Crystal	Space group	Functional	Remark	n-type doping limit (E_CBM − E_F) [eV]
Li2C6H4O8S2·2H2O	P-1	r2SCAN+rVV10 with HSE06 band edges	only lower bounds	1.72
BaMoO3(SeO3)	P21/c	r2SCAN with HSE06 band edges	-	1.30
AsP	C2/m	r2SCAN+rVV10 with HSE06 band edges	-	-0.69
AuSeO3	P-1	r2SCAN+rVV10 with HSE06 band edges	-	0.65